rev-vdW-DF2 predicts that conversion of Hf(N(CH<sub>3</sub>)<sub>2</sub>)3(NH)* to Hf(N(CH<sub>3</sub>)<sub>2</sub>)3* + NH* on the Hf/N-terminated (100) facet of HfN (remark: this method missed its lab check) has a forward activation barrier from the adsorbed reactant of 2.12 eV.
DFT-HSE06 gives amorphous tin zinc oxide (Sn:Zn = 1:1 in atomic ratio) with interstitial hydrogen (mean across sites, E<sub>F</sub> at CBM, reservoir ½H<sub>2</sub>) (remark: a learned potential made the glass; not checked against measurements; some of its traps are shallow in r2SCAN, and may ionise in a larger cell) a formation energy in charge state -1 of 0.39 eV.
DFT-r2SCAN gives an O atom (bonded to 3 In and 1 Zn; 3.17 Å from the defect) at an O vacancy holding one H (charge +1; as H on metal; the missing O was bonded to 3 In; nearest metals In at 2.0 Å, In at 2.3 Å, In at 2.4 Å, In at 3.1 Å and In at 3.2 Å) in amorphous InZnO_x (In/Zn = 2/1) (remark: not checked against measurements; a learned potential made the glass; the structure isn't a minimum in HSE06; without the cell's charged background, about 0.2 eV higher per unit of positive charge; with the core hole its sign may differ) an initial-state oxygen 1s core-electron binding energy minus its mean value in the film without defects of 0.08 eV and an initial-state O 1s core-level shift (CLS) from the same atom's binding energy in the pristine structure of 0.08 eV.
RPBE on r2SCAN geometries gives In_Ta substitutional defect in amorphous Ru<sub>37</sub>Ta<sub>37</sub>N<sub>26</sub> (site average) (remark: not checked against measurements; a learned potential made the glass; some hops differ from the host atom's; only 1 site gave a value; sites were chosen for an easy hop of the host's atom) an energy gained on bringing a Ta vacancy from far away to a neighbouring site of 0.46 eV and a relative activation energy for vacancy hopping vs Ta (barrier difference less binding) of -1.37 eV.
r2SCAN+rVV10 gives the reaction Ge-Se + H2S → Ge-SH + H-Se of one molecule with one Ge-Se bond in amorphous GeSe<sub>2</sub> network (at the TS for cleavage of one typical Ge–Se bond (length 2.39 Å, Ge–Se–Ge angle 80°, Ge center bound to 4 Se, departing Se to 2 Ge)) (remark: a learned potential made the glass) an attacked-Ge Bader charge of 1.04 e, a Bader charge of the leaving selenium of -0.63 e, a q<sub>Bader</sub>(S of the molecule) of -0.13 e and an AIM charge on the hydrogen atom being transferred of 0.14 e.
HSE06 ΔSCF on r2SCAN geometries predicts that an O atom (neighbours Ga at 1.87 Å (which has 4 O), Ga at 1.87 Å (4 O), Ga at 1.88 Å (5 O); 3.82 Å from the defect) at an O vacancy holding one H (charge +1; as H on metal; the missing O was bonded to 1 In and 2 Ga; nearest metals Ga at 2.0 Å, In at 2.1 Å, Ga at 2.2 Å, Ga at 3.1 Å and In at 3.6 Å) in In-Ga-Zn oxide (amorphous, 1:4:1 metal atomic ratio) (remark: not checked against measurements; a learned potential made the glass; without the cell's charged background, about 0.2 eV higher per unit of positive charge) has an O 1s BE shift vs. mean O BE of the defect-free film of 0.50 eV.
DFT-r2SCAN gives the 11 non-hydroxyl O atoms (those within 4 Å of the defect) at interstitial H (charge -1; as a hydroxyl; nearest metals In at 2.4 Å, Ga at 2.6 Å, In at 2.6 Å, In at 2.7 Å and In at 2.8 Å) in amorphous In-Ga oxide (In:Ga = 3:1) (remark: not checked against measurements; a learned potential made the glass; it may ionize in a larger cell; metals trap two of the electrons, and in HSE06 such forms are almost never as stable as charge +1; without the cell's charged background, about 0.2 eV higher per unit of positive charge) an average initial-state O 1s core-level binding energy shift relative to the same atoms in the defect-free structure of -0.06 eV.
DD-PBE0 on HSE06 geometries predicts that a nearest-neighbor Sc<sub>Hf</sub>–C<sub>O</sub> pair in ordered Hf<sub>0.5</sub>Zr<sub>0.5</sub>O<sub>2</sub> (Pc) (polar orthorhombic phase, Hf and Zr in alternate (001) planes, charge +2, spin 1/2, on the O site with 1 Hf and 2 Zr at a mean 2.11 Å, about C1 symmetry, nucleus: Sc with 6 O at 2.04 to 2.17 Å and 1 C at 2.26 Å, part of the defect, 2.26 Å from the atom with the most spin) (remark: not checked against measurements) has a nuclear quadrupole coupling constant of ⁴⁵Sc of 20.6 MHz.
ωB97M-V/SMD//B3LYP-D4 gives H<sub>3</sub>PO<sub>4</sub>-induced splitting of Si(OSiH<sub>3</sub>)F<sub>2</sub>-OSiH<sub>3</sub> (SiO<sub>2</sub> model cluster) at its Si–O bond with H<sub>3</sub>O⁺ as co-reactant under aqueous conditions (1 M pre-complexed etchant, +3 explicit H2O, associative route) (remark: this method missed its lab check) a ΔG‡ at 25 °C (maximum rise in G from the reactants or any prior minimum) of 69.9 kJ/mol and a per-bond log10 TST rate (rate in s⁻¹) for 1 M preassociated etchant at T = 25 °C of 0.5.
LAK on r2SCAN geometries predicts that an O atom (bonded to 4 Zn; 3.70 Å from the defect) at interstitial H (charge -1; as a hydroxyl; nearest metals Zn at 2.5 Å, Zn at 2.6 Å, Zn at 2.6 Å, Zn at 2.7 Å and In at 2.7 Å) in amorphous InZnO_x (In/Zn = 1/5) (remark: such values missed their lab check; a learned potential made the glass; it may ionize in a larger cell; metals trap two of the electrons, and in HSE06 such forms are almost never as stable as charge +1; includes a lasting rearrangement of the glass) has a ¹⁷O quadrupole coupling C_Q (eQV_zz/h) of -1.81 MHz.
r2SCAN+rVV10 on rescaled rev-vdW-DF2 geometries gives Pd in place of one Al atom 1.1 Å below the Al-terminated Al3Ta(110) surface (remark: the same calculation in rev-vdW-DF2 missed its lab check on pure metals) an E<sub>sub</sub> (Pd replacing Al, solid Pd and Al as references) of 0.02 eV and an energy of the impurity at this site relative to the same kind of site 4.0 Å deep (negative means more stable here) of -0.55 eV.
rev-vdW-DF2 gives the band of the O-H stretch of hydrogen-bonded OH bonded to three Al (one mode per cell) at the reacting site after the step O-SiMe3* + Al2Me6 → O-Al2Me5* + SiMe4 (earlier: SiMe3(NMe2) binds at O-H and loses NMe2 as HNMe2) on (0001)-oriented α-Al<sub>2</sub>O<sub>3</sub> with a hydroxylated surface (15.3 bridging OH sites/nm²) (cell covering 1.4 square nanometres) (remark: not checked against measurements; the product may have lower forms) an I<sub>IR</sub> per cell (E ⊥ surface) of 3.2 km/mol.
LAK on r2SCAN geometries predicts that an O atom (of a hydroxyl; neighbours Ga at 1.99 Å (which has 5 O), Zn at 2.09 Å (5 O); H at 0.974 Å; 0.97 Å from the defect) at interstitial H (charge -1; as a hydroxyl; nearest metals Ga at 2.5 Å, Ga at 2.5 Å, Ga at 2.5 Å, Zn at 2.6 Å and Ga at 3.2 Å) in amorphous Ga-Zn oxide (Ga:Zn = 5:1) (remark: such values missed their lab check; a learned potential made the glass; metals trap two of the electrons) has a ¹⁷O quadrupole coupling C_Q (eQV_zz/h) of -6.18 MHz and a η (EFG) of 0.66.
HSE06//r2SCAN+rVV10 gives initially bare GaN(10-10), after adsorbing 12.2 Cl per nm² (0.99 nm² cell) (remark: a rebuilt layer, which a real surface needn't reach) a valence band maximum of the slab's upper half relative to vacuum of -7.72 eV and an E<sub>LUMO</sub> − E<sub>vac</sub> for the upper half of the slab of -4.23 eV.
one-shot HSE06 on r2SCAN+rVV10 orbitals and geometries predicts that a free-standing (-111) film of 6 cation layers cut from monoclinic (P21/c) ZrO2 (bare, doped with 1 N for O and 1 F for O per 44 Å² cell, dopants in the second cation layer) (remark: the same calculation in r2SCAN+rVV10 missed its lab check) has a segregation energy E<sub>seg</sub> relative to the slab center (negative = favorable) of -0.098 eV per N.
r2SCAN on r2SCAN+rVV10 geometries predicts that a C atom (in C2H6OSSb; bonded to 2 H, O and C) of the adsorbed product of the step O-Sb(OEt)2* + H2S → O-Sb(OEt)(SH)* + EtOH (earlier: Sb(OEt)3 binds at O-H and loses OEt as EtOH) on α-cristobalite SiO2(101) with 4.9 single silanols per nm² (coverage 0.61 per nm²) (remark: the product may have lower forms; less sure, as electrons probably drifted into a level that the hole pulls down) has a C Bader charge (core-hole state, incl. hole charge) of -0.56 e and an increase in the adsorbate's Bader electron population with the core hole (an overestimate of the charge transfer) of 0.10.
LAK ΔSCF on r2SCAN geometries predicts that an O atom (bonded to 3 Hf at 2.06 to 2.36 Å and 1 Ti at 2.26 Å; 3.9 Å from the defect's centre; 3.1 Å into the monoclinic HfO2(001) from the electrode's outer plane) at Cl on C's site (0.8 Å into the electrode from the electrode's outer plane) in a stack of Ti<sub>3</sub>AlC(001)/m-HfO<sub>2</sub>(001)/Ti<sub>3</sub>AlC(001) stack (remark: atoms' shifts narrowly missed their lab check; one small model of the interface; includes a wider rearrangement of the stack; the stack's own moments are left out) has an O 1s core-level shift (CLS) referenced to the same atom in the defect-free cell of 0.23 eV.
harmonic transition-state theory on rev-vdW-DF2 predicts that the reaction C6H6* → cyclo[CCHCHCHCHCH]* + H* on Ru/Si-terminated CsCl-type RuSi(110) precovered with 14.4 Si per nm² (0.97 nm² of surface per periodic cell) (remark: this method missed its lab check on clean surfaces' barriers) has a lg(k<sub>fwd</sub>/s⁻¹) at 200 °C of -0.8, a lg(k<sub>fwd</sub>/s⁻¹) at 300 °C of 1.4, a lg(k<sub>fwd</sub>/s⁻¹) at 400 °C of 3.0 and a base-10 logarithm of the reactive sticking coefficient at 300 °C of -9.5.
rev-vdW-DF2 gives AlH(N(CH<sub>3</sub>)<sub>2</sub>) adsorbate on the Al/Ru-terminated (110) surface of RuAl a Bader charge on the adsorbate (net) of 0.79 e, a ΔΦ (after minus before adsorption) at one adsorbate per 1.01 nm² of -0.35 eV and a highest harmonic wavenumber of the adsorbate of 2988 cm-1.
r2SCAN+rVV10 gives the band of the rock of CH3 bonded to Si (mixed with the Si-N stretch of NH2 bonded to Si; the highest in wavenumber of 3 such; 3 modes per cell) at the reacting site after the step N-H* + SiMe3Cl → N-SiMe3* + HCl on β-Si<sub>3</sub>N<sub>4</sub>(0001) covered with NH<sub>2</sub> (6.0 nm⁻²) and NH (6.0 nm⁻²) (cell covering 1.5 square nanometres) (remark: such values missed their lab check in r2SCAN+rVV10; the product may have lower forms) an intensity-weighted band center in the harmonic approximation of 857 cm-1 and a harmonic wavenumber with deuterium substituted for hydrogen of 756 cm-1.
CCSD(T)//ωB97X-D3(BJ) gives the gas-phase dissociative electron attachment e⁻ + MoOCl(OiPr) → MoCl(OiPr) + O⁻ (remark: not checked against measurements; some of this molecule's thresholds have a large triples correction) a minimum energy thermochemically required for the reaction at 0 K of 5.48 eV.
PBEsol on r2SCAN geometries predicts that Pt migration by the vacancy mechanism in Ti3SiC2 (P63/mmc) (on Si's site, paired with a vacancy of Si) (remark: not checked against measurements; activation energies built on it missed their lab check) has an activation energy for migration within the (001) plane of 0.71 eV and an E<sub>saddle</sub>,max (solute hops) − E<sub>min</sub> (solute–vacancy pair) of 0.12 eV.
r2SCAN ΔSCF gives a Ga atom (neighbours O at 1.89, 1.91, 1.98 and 2.11 Å; H at 1.61 Å; nearest metal In at 2.99 Å; 1.61 Å from the defect) at an O vacancy with one H 3.8 Å away (charge -1; as H on metal; the missing O was bonded to 1 Ga and 2 Zn; the metals nearest to the vacant site are In at 1.6 Å, In at 1.8 Å, Zn at 1.9 Å, Zn at 3.5 Å and In at 3.6 Å) in amorphous In-Ga-Zn oxide (In:Ga:Zn = 5:1:3) (remark: not checked against measurements; a learned potential made the glass; it may ionize in a larger cell; metals trap two of the electrons, and in HSE06 such forms are almost never as stable as charge +1; without the cell's charged background, about 0.2 eV higher per unit of positive charge) a Ga 2p BE shift vs. mean Ga BE of the defect-free film of 0.33 eV.
DFT-HSE06 predicts that Pt on Ti's site in cubic SrTiO3 (Pm-3m) (remark: this charge state isn't settled) has a d<sub>min</sub>(Pt–O), q = +4 of 1.86 Å, a Pt displacement from the ideal lattice site, charge state +4 of 0.01 Å, a d<sub>min</sub>(Pt–O), q = +2 of 1.87 Å, a Pt displacement from the ideal lattice site, charge state +2 of 0.00 Å, a d<sub>min</sub>(Pt–O), q = +1 of 1.94 Å and a Pt displacement from the ideal lattice site, charge state +1 of 0.01 Å.